First-principles data

We ran LDA on Ni$_{7}$Al$_{2}$Sn$_{2}$ (#187) and found that its mean density of states in a window of roughly ±0.4 eV centred on E$_{F}$ is 0.557 states/eV per atom. When manganese monotelluride (#63) ((001) plane strained biaxially by +4.5%, remaining dimensions unchanged) is calculated with PBEsol, the mean density of states in a window of roughly ±0.4 eV centred on E$_{F}$ is 0.521 states/eV per atom, the largest atomic spin magnetic moment is 3.875 μB, the elastic strain energy is 27.60 meV per atom and the mean in-plane stress σ$_{∥}$ (positive = tensile) is 4.603 GPa. Measurements on unstrained MnTe (NiAs type, P63/mmc) find an ordered moment of 5 μB (for Mn). When Ir$_{11}$Ni (#187) (at 2 GPa) is calculated with optB88-vdW, the mean density of states in a window of roughly ±0.4 eV centred on E$_{F}$ is 1.296 states/eV per atom. When V$_{2}$Al (#136) is calculated with r2SCAN, the mean density of states in a window of roughly ±0.4 eV centred on E$_{F}$ is 0.879 states/eV per atom. We ran LDA on Zr2WMoS8 (P3m1) (at 3 GPa) (remark: doubtful) and found that its mean density of states in a window of roughly ±0.4 eV centred on E$_{F}$ is 0.176 states/eV per atom. We ran r2SCAN on ordered Pd$_{2}$Ge$_{0.5}$Si$_{0.5}$ (#174) ((0001) plane strained biaxially by -2.25%, remaining dimensions unchanged) and found that its mean density of states in a window of roughly ±0.4 eV centred on E$_{F}$ is 0.197 states/eV per atom, its elastic strain energy is 20.42 meV per atom and its mean in-plane stress σ$_{∥}$ (positive = tensile) is -10.42 GPa. When copper germanium selenide (#8) is calculated with PBE+D3(BJ), the mean density of states in a window of roughly ±0.4 eV centred on E$_{F}$ is 0.434 states/eV per atom and the energy relative to the ordered Imm2 structure is 49.15 meV per atom. We ran LDA on Mo$_{6}$AgS$_{8}$ (#148) (remark: doubtful) and found that its mean density of states in a window of roughly ±0.4 eV centred on E$_{F}$ is 0.471 states/eV per atom. When ordered Ta$_{0.75}$Nb$_{0.25}$Co$_{2}$ (#160) (+3% equibiaxial strain in (0001)) is calculated with PBEsol, the mean density of states in a window of roughly ±0.4 eV centred on E$_{F}$ is 1.545 states/eV per atom, the spin polarisation in the vicinity of the Fermi level is -14.58 % and the largest atomic spin magnetic moment is 0.701 μB. When Pt$_{3}$Pd$_{4}$NiSi$_{8}$ (#6) (+3% [100] uniaxial strain, lateral dimensions fixed) is calculated with WC, the mean density of states in a window of roughly ±0.4 eV centred on E$_{F}$ is 0.260 states/eV per atom. We ran LDA (VWN) on Pt3Fe (P4/mmm) (+3.6% biaxial strain in the (001) plane) and found that its mean density of states in a window of roughly ±0.4 eV centred on E$_{F}$ is 1.014 states/eV per atom and its largest atomic spin magnetic moment is 3.285 μB. Experiment gives unstrained Pt3Fe (phase not stated) an ordered moment of 3.3 μB (for Fe). When SbB$_{2}$N$_{3}$ (#194) is calculated with r²SCAN+rVV10, the mean density of states in a window of roughly ±0.4 eV centred on E$_{F}$ is 0.360 states/eV per atom. We ran r2SCAN on WMo3N2 (Cm) (-1.5% biaxial strain in the (001) plane) and found that its mean density of states in a window of roughly ±0.4 eV centred on E$_{F}$ is 0.584 states/eV per atom, its elastic strain energy is 9.246 meV per atom and its mean in-plane stress σ$_{∥}$ (positive = tensile) is -7.323 GPa. When skutterudite LaOs$_{4}$Sb$_{12}$ (at 2 GPa) is calculated with LDA (remark: doubtful), the mean density of states in a window of roughly ±0.4 eV centred on E$_{F}$ is 0.317 states/eV per atom. We ran RPBE on PtCu$_{3}$Al$_{8}$ (#21) (-3% equibiaxial strain in (100)) and found that its mean density of states in a window of roughly ±0.4 eV centred on E$_{F}$ is 0.389 states/eV per atom. We ran optB88-vdW on MnFe$_{2}$PtNi$_{12}$ (#166) and found that its mean density of states in a window of roughly ±0.4 eV centred on E$_{F}$ is 1.105 states/eV per atom, its spin polarisation in the vicinity of the Fermi level is -41.01 % and its largest atomic spin magnetic moment is 3.048 μB.